DFT results

Compound  Space group  System  Method  Remark  Result
beta-silicon nitride  -  V_Si–H_i center, charge -3, Cs symmetry, local vibrational mode: the highest of 2 found about its light atoms, mainly a stretch of N-H  PBEsol at r²SCAN's lattice  -  mode frequency (harmonic) 3084 cm^-1
α-quartz silicon dioxide  P3_221, trigonal  C_Si–Sn_Si center, charge 0, C1 symmetry, local vibrational mode: the highest of 5, in a phonon gap  r2SCAN  its lab check passed, but had no case like this; the structure may be metastable in r2SCAN  mode frequency (harmonic) 1015 cm^-1; harmonic LVM frequency (defect carbon as ¹³C instead of ¹²C) 1008 cm^-1; harmonic frequency with ¹⁸O substituted for ¹⁶O at a nearby O site 1011 cm^-1
otherwise hydrogen-terminated Si(110) surface  -  band of the bend of SiH bonded to three Si (4 modes per cell) at the reacting site before the step SiH2Cl2(g) → SiH2Cl* + Cl* (at two bonded surface atoms (bare Si and bare Si)), simulation cell of 1.3 nm²  rev-vdW-DF2  -  harmonic freq. (intensity-weighted avg.) 606 cm^-1